Calculated properties

With TM, we obtain for rhombohedral VTi2WC4 [No. 160] a calculated Eg of 0.00 eV.
With DFT (LDA), we obtain for TiCo4Ga [F-43m] a calculated Eg of 0.00 eV.
With DFT-HSE06, we obtain for rhombohedral PbAs2S4 [No. 166] a calculated Eg of 1.39 eV.
Calculations on 2H-tungsten(IV) sulfide with HLE17 yield a calculated Eg of 1.22 eV. In experiments on it, the band gap is 1.3 eV (2H, indirect).